With Boltzmann equation in r2SCAN, we obtain for CsCuGeSe₃ in P222₁ a r2SCAN coherence fraction κ_C/(κ_P + κ_C) at 300 K of 10 %, a ratio of maximum to minimum directional lattice thermal conductivity at 300 K from the Boltzmann transport equation with the r2SCAN functional of 1.72, a lattice thermal conductivity along the least conductive direction at 300 K (BTE, r2SCAN) of 0.89 W/m-K, a mode-averaged phonon linewidth normalized by frequency at 300 K with the r2SCAN meta-GGA of 3.0 % and a κ_l,avg (300 K, phonon BTE, r2SCAN) of 1.26 W/m-K. With Boltzmann equation in r2SCAN, we obtain for MgZnBr₄ in Cmcm a r2SCAN coherence fraction κ_C/(κ_P + κ_C) at 300 K of 12 %, a ratio of maximum to minimum directional lattice thermal conductivity at 300 K from the Boltzmann transport equation with the r2SCAN functional of 1.33, a lattice thermal conductivity along the least conductive direction at 300 K (BTE, r2SCAN) of 1.32 W/m-K, a mode-averaged phonon linewidth normalized by frequency at 300 K with the r2SCAN meta-GGA of 5.1 % and a κ_l,avg (300 K, phonon BTE, r2SCAN) of 1.52 W/m-K. With Boltzmann equation in r2SCAN, we obtain for KNaSnSi₃As₆ in P-1 a r2SCAN coherence fraction κ_C/(κ_P + κ_C) at 300 K of 35 % and a mode-averaged phonon linewidth normalized by frequency at 300 K with the r2SCAN meta-GGA of 3.9 %. With Boltzmann equation in r2SCAN, we obtain for Rb₄Pt₃S₅ in R3c a r2SCAN coherence fraction κ_C/(κ_P + κ_C) at 300 K of 30 %, a ratio of maximum to minimum directional lattice thermal conductivity at 300 K from the Boltzmann transport equation with the r2SCAN functional of 2.14, a lattice thermal conductivity along the least conductive direction at 300 K (BTE, r2SCAN) of 0.27 W/m-K, a mode-averaged phonon linewidth normalized by frequency at 300 K with the r2SCAN meta-GGA of 2.7 % and a κ_l,avg (300 K, phonon BTE, r2SCAN) of 0.48 W/m-K. Calculations on ε-oxovanadium(V) phosphate in Cc with Boltzmann equation in r2SCAN yield a r2SCAN coherence fraction κ_C/(κ_P + κ_C) at 300 K of 7.00 %, a ratio of maximum to minimum directional lattice thermal conductivity at 300 K from the Boltzmann transport equation with the r2SCAN functional of 2.57, a lattice thermal conductivity along the least conductive direction at 300 K (BTE, r2SCAN) of 3.51 W/m-K, a mode-averaged phonon linewidth normalized by frequency at 300 K with the r2SCAN meta-GGA of 1.6 % and a κ_l,avg (300 K, phonon BTE, r2SCAN) of 5.36 W/m-K. Calculations on Mg₂CdAs₂ in I4₁/acd with Boltzmann equation in r2SCAN yield a r2SCAN coherence fraction κ_C/(κ_P + κ_C) at 300 K of 19 %, a ratio of maximum to minimum directional lattice thermal conductivity at 300 K from the Boltzmann transport equation with the r2SCAN functional of 1.18, a lattice thermal conductivity along the least conductive direction at 300 K (BTE, r2SCAN) of 1.24 W/m-K, a mode-averaged phonon linewidth normalized by frequency at 300 K with the r2SCAN meta-GGA of 2.7 % and a κ_l,avg (300 K, phonon BTE, r2SCAN) of 1.38 W/m-K. With Boltzmann equation in r2SCAN, we obtain for AgZn₂BO₄ in I-42m a r2SCAN coherence fraction κ_C/(κ_P + κ_C) at 300 K of 3.00 %, a ratio of maximum to minimum directional lattice thermal conductivity at 300 K from the Boltzmann transport equation with the r2SCAN functional of 1.38, a lattice thermal conductivity along the least conductive direction at 300 K (BTE, r2SCAN) of 5.32 W/m-K, a mode-averaged phonon linewidth normalized by frequency at 300 K with the r2SCAN meta-GGA of 2.0 % and a κ_l,avg (300 K, phonon BTE, r2SCAN) of 6.65 W/m-K. With Boltzmann equation in r2SCAN, we obtain for CoV₂Se₄ in C2/m a r2SCAN coherence fraction κ_C/(κ_P + κ_C) at 300 K of 4.00 % and a mode-averaged phonon linewidth normalized by frequency at 300 K with the r2SCAN meta-GGA of 1.5 %. Calculations on Cu2CdGeTe2S2 in C2 with Boltzmann equation in r2SCAN yield a r2SCAN coherence fraction κ_C/(κ_P + κ_C) at 300 K of 2.00 %, a ratio of maximum to minimum directional lattice thermal conductivity at 300 K from the Boltzmann transport equation with the r2SCAN functional of 1.14, a lattice thermal conductivity along the least conductive direction at 300 K (BTE, r2SCAN) of 3.38 W/m-K, a mode-averaged phonon linewidth normalized by frequency at 300 K with the r2SCAN meta-GGA of 2.4 % and a κ_l,avg (300 K, phonon BTE, r2SCAN) of 3.67 W/m-K.